3C-SiC in F4̄3m, point defect Hf_{C}, neutral, Hf relaxed off the site, like an interstitial beside a vacancy, 1e20 defects/cm³ / r2SCAN + T-matrix and Boltzmann transport (remark: this method missed its lab check) / mean phonon-defect scattering rate τ⁻¹ at a frequency of 2 THz: 8.0 ns⁻¹ / mean phonon-defect scattering rate τ⁻¹ at a frequency of 3 THz: 970 ns⁻¹ / mean phonon-defect scattering rate τ⁻¹ at a frequency of 4 THz: 120 ns⁻¹ / mean phonon-defect scattering rate τ⁻¹ at a frequency of 6 THz: 110 ns⁻¹ / mean phonon-defect scattering rate τ⁻¹ at a frequency of 8 THz: 250 ns⁻¹ / mean phonon-defect scattering rate τ⁻¹ at a frequency of 12 THz: 190 ns⁻¹
α-Al₂O₃ in R3̄c, point defect Ni_{Al}, charge +1, no free-carrier scattering, 1e20 defects/cm³ / r2SCAN + T-matrix and Boltzmann transport (remark: this method missed its lab check on dopants that give free carriers; the defect's scattering is probably a little low) / mean phonon-defect scattering rate τ⁻¹ at a frequency of 2 THz: 0.20 ns⁻¹ / mean phonon-defect scattering rate τ⁻¹ at a frequency of 3 THz: 1.2 ns⁻¹ / mean phonon-defect scattering rate τ⁻¹ at a frequency of 4 THz: 4.3 ns⁻¹ / mean phonon-defect scattering rate τ⁻¹ at a frequency of 6 THz: 35 ns⁻¹ / mean phonon-defect scattering rate τ⁻¹ at a frequency of 8 THz: 60 ns⁻¹ / mean phonon-defect scattering rate τ⁻¹ at a frequency of 12 THz: 66 ns⁻¹
wurtzite ZnO in P6₃mc, point defect La_{Zn}, charge +1, no free-carrier scattering, 1e20 defects/cm³ / HSE06 (partly with r2SCAN force constants) + T-matrix and Boltzmann transport (remark: the same calculation in r2SCAN missed its lab check on dopants that give free carriers; the defect's scattering is probably a little low) / mean phonon-defect scattering rate τ⁻¹ at a frequency of 1.5 THz: 78 ns⁻¹ / mean phonon-defect scattering rate τ⁻¹ at a frequency of 2 THz: 170 ns⁻¹ / mean phonon-defect scattering rate τ⁻¹ at a frequency of 3 THz: 54 ns⁻¹ / mean phonon-defect scattering rate τ⁻¹ at a frequency of 4 THz: 48 ns⁻¹
GaInZnO₄ in R3m, point defect W_{Ga}, ordered model, charge +3, no free-carrier scattering, 1e20 defects/cm³ / PBEsol (partly with r2SCAN force constants) + T-matrix and Boltzmann transport (remark: the same calculation in r2SCAN missed its lab check on dopants that give free carriers; the defect's scattering is probably a little low; the real, disordered material conducts heat much less well) / mean phonon-defect scattering rate τ⁻¹ at a frequency of 0.5 THz: 0.054 ns⁻¹ / mean phonon-defect scattering rate τ⁻¹ at a frequency of 1 THz: 0.94 ns⁻¹ / mean phonon-defect scattering rate τ⁻¹ at a frequency of 1.5 THz: 6.2 ns⁻¹ / mean phonon-defect scattering rate τ⁻¹ at a frequency of 2 THz: 44 ns⁻¹ / mean phonon-defect scattering rate τ⁻¹ at a frequency of 3 THz: 87 ns⁻¹ / mean phonon-defect scattering rate τ⁻¹ at a frequency of 4 THz: 86 ns⁻¹
diamond-cubic Ge in Fd-3m, interstitial Na, charge +1, no free-carrier scattering, 1e20 defects/cm³ / HSE06 (partly with r2SCAN force constants) + T-matrix and Boltzmann transport (remark: the same calculation in r2SCAN missed its lab check on dopants that give free carriers) / mean phonon-defect scattering rate τ⁻¹ at a frequency of 0.5 THz: 0.0062 ns⁻¹ / mean phonon-defect scattering rate τ⁻¹ at a frequency of 1 THz: 0.12 ns⁻¹ / mean phonon-defect scattering rate τ⁻¹ at a frequency of 1.5 THz: 0.89 ns⁻¹ / mean phonon-defect scattering rate τ⁻¹ at a frequency of 2 THz: 13 ns⁻¹ / mean phonon-defect scattering rate τ⁻¹ at a frequency of 3 THz: 65 ns⁻¹ / mean phonon-defect scattering rate τ⁻¹ at a frequency of 4 THz: 49 ns⁻¹
bixbyite In₂O₃ in Ia3̄, point defect Ta_{In}, C2-symmetric In site, charge +2, no free-carrier scattering, 1e20 defects/cm³ / HSE06 (partly with r2SCAN force constants) + T-matrix and Boltzmann transport (remark: the same calculation in r2SCAN missed its lab check on dopants that give free carriers; the defect's scattering is probably a little low) / mean phonon-defect scattering rate τ⁻¹ at a frequency of 0.5 THz: 0.022 ns⁻¹ / mean phonon-defect scattering rate τ⁻¹ at a frequency of 1 THz: 0.36 ns⁻¹ / mean phonon-defect scattering rate τ⁻¹ at a frequency of 1.5 THz: 2.0 ns⁻¹ / mean phonon-defect scattering rate τ⁻¹ at a frequency of 2 THz: 8.0 ns⁻¹ / mean phonon-defect scattering rate τ⁻¹ at a frequency of 3 THz: 60 ns⁻¹ / mean phonon-defect scattering rate τ⁻¹ at a frequency of 4 THz: 64 ns⁻¹
monoclinic HfO₂ in P2₁/c, point defect Zr_{Hf}, neutral, 1e20 defects/cm³ / r2SCAN + T-matrix and Boltzmann transport (remark: this method missed its lab check; the host's anharmonic force constants fit less well than usual) / mean phonon-defect scattering rate τ⁻¹ at a frequency of 1.5 THz: 0.28 ns⁻¹ / mean phonon-defect scattering rate τ⁻¹ at a frequency of 2 THz: 0.90 ns⁻¹ / mean phonon-defect scattering rate τ⁻¹ at a frequency of 3 THz: 5.9 ns⁻¹ / mean phonon-defect scattering rate τ⁻¹ at a frequency of 4 THz: 24 ns⁻¹ / mean phonon-defect scattering rate τ⁻¹ at a frequency of 6 THz: 38 ns⁻¹ / mean phonon-defect scattering rate τ⁻¹ at a frequency of 8 THz: 49 ns⁻¹
wurtzite AlN in P63mc, P on Al's site, charge -2, P relaxed off the site, no free-carrier scattering, 1e20 defects/cm³ / r2SCAN + T-matrix and Boltzmann transport (remark: this method missed its lab check on dopants that give free carriers; the defect's scattering is probably a little low) / mean phonon-defect scattering rate τ⁻¹ at a frequency of 2 THz: 7.5 ns⁻¹ / mean phonon-defect scattering rate τ⁻¹ at a frequency of 3 THz: 260 ns⁻¹ / mean phonon-defect scattering rate τ⁻¹ at a frequency of 4 THz: 81 ns⁻¹ / mean phonon-defect scattering rate τ⁻¹ at a frequency of 6 THz: 160 ns⁻¹ / mean phonon-defect scattering rate τ⁻¹ at a frequency of 8 THz: 200 ns⁻¹ / mean phonon-defect scattering rate τ⁻¹ at a frequency of 12 THz: 180 ns⁻¹
rutile GeO₂, germanium monovacancy (V_Ge), charge -4, no free-carrier scattering, 1e20 defects/cm³ / PBEsol (partly with r2SCAN force constants) + T-matrix and Boltzmann transport (remark: the same calculation in r2SCAN missed its lab check on dopants that give free carriers; the defect's scattering is probably a little low; the change in the bonds probably reaches beyond the atoms calculated; a lower structure may have been missed; this charge state may not be the stable one) / mean phonon-defect scattering rate τ⁻¹ at a frequency of 1.5 THz: 2.0 ns⁻¹ / mean phonon-defect scattering rate τ⁻¹ at a frequency of 2 THz: 5.9 ns⁻¹ / mean phonon-defect scattering rate τ⁻¹ at a frequency of 3 THz: 37 ns⁻¹ / mean phonon-defect scattering rate τ⁻¹ at a frequency of 4 THz: 170 ns⁻¹ / mean phonon-defect scattering rate τ⁻¹ at a frequency of 6 THz: 210 ns⁻¹ / mean phonon-defect scattering rate τ⁻¹ at a frequency of 8 THz: 190 ns⁻¹
monoclinic Ga₂O₃, point defect Nb_{Ga}, octahedral Ga site, charge +2, no free-carrier scattering, 1e20 defects/cm³ / r2SCAN + T-matrix and Boltzmann transport (remark: this method missed its lab check on dopants that give free carriers; the defect's scattering is probably a little low) / mean phonon-defect scattering rate τ⁻¹ at a frequency of 1.5 THz: 3.6 ns⁻¹ / mean phonon-defect scattering rate τ⁻¹ at a frequency of 2 THz: 20 ns⁻¹ / mean phonon-defect scattering rate τ⁻¹ at a frequency of 3 THz: 120 ns⁻¹ / mean phonon-defect scattering rate τ⁻¹ at a frequency of 4 THz: 93 ns⁻¹ / mean phonon-defect scattering rate τ⁻¹ at a frequency of 6 THz: 78 ns⁻¹
rock-salt MgO, point defect Zn_{Mg}, neutral, 1e20 defects/cm³ / PBEsol (partly with r2SCAN force constants) + T-matrix and Boltzmann transport (remark: the same calculation in r2SCAN missed its lab check) / mean phonon-defect scattering rate τ⁻¹ at a frequency of 2 THz: 0.43 ns⁻¹ / mean phonon-defect scattering rate τ⁻¹ at a frequency of 3 THz: 4.1 ns⁻¹ / mean phonon-defect scattering rate τ⁻¹ at a frequency of 4 THz: 46 ns⁻¹ / mean phonon-defect scattering rate τ⁻¹ at a frequency of 6 THz: 84 ns⁻¹ / mean phonon-defect scattering rate τ⁻¹ at a frequency of 8 THz: 30 ns⁻¹ / mean phonon-defect scattering rate τ⁻¹ at a frequency of 12 THz: 28 ns⁻¹
diamond cubic Si in Fd-3m, S on Si's site, charge +2, no free-carrier scattering, 1e20 defects/cm³ / PBEsol (partly with r2SCAN force constants) + T-matrix and Boltzmann transport (remark: the same calculation in r2SCAN missed its lab check on dopants that give free carriers; from a small supercell, whose images affect the defect strongly) / mean phonon-defect scattering rate τ⁻¹ at a frequency of 1 THz: 0.034 ns⁻¹ / mean phonon-defect scattering rate τ⁻¹ at a frequency of 1.5 THz: 0.18 ns⁻¹ / mean phonon-defect scattering rate τ⁻¹ at a frequency of 2 THz: 0.64 ns⁻¹ / mean phonon-defect scattering rate τ⁻¹ at a frequency of 3 THz: 9.5 ns⁻¹ / mean phonon-defect scattering rate τ⁻¹ at a frequency of 4 THz: 49 ns⁻¹ / mean phonon-defect scattering rate τ⁻¹ at a frequency of 6 THz: 26 ns⁻¹